{"formula": "gaseous ScI2", "case": "name: scandium diiodide", "xc": "ωB97M-V//ωB97X-D3(BJ)", "weight of Sc-centered 3d orbitals in the vertical-ionization hole orbital [%]": 71, "hole-orbital weight outside the occupied free-atom shells (vertical ionization) [%]": 29, "root-mean-square orbital radius r_rms of the electron removed by vertical ionization [Å]": 1.1}